According to rev-vdW-DF2//r²SCAN+rVV10, Co(CO)₃(NO) adsorbed on the α-cristobalite SiO₂ (101) surface (4.9 single silanols nm⁻²) (associative (non-dissociative) adsorption at 0.61 nm⁻²) (remark: the same calculation in r2SCAN+rVV10 missed its lab check) has an adsorption energy, defined as E(adsorbate/surface) − E(surface) − E(free adsorbate) of -0.40 eV.
According to ωB97M-V//r²SCAN+rVV10, N₂H₄ on Si(100)-(2×1) with each dimer atom capped by a single F (associative (non-dissociative) adsorption at 0.85 nm⁻²) (remark: not checked against measurements) has an adsorption energy, defined as E(adsorbate/surface) − E(surface) − E(free adsorbate) of -0.78 eV.
At the RPA@PBEsol//r²SCAN+rVV10 level, RuCp2 adsorbed on fluorinated α-Al2O3(0001), with 15.3 bridging F per nm² (coverage 0.73 per nm², intact) (remark: not checked against measurements) shows an adsorption energy, defined as E(adsorbate/surface) − E(surface) − E(free adsorbate) of -0.29 eV.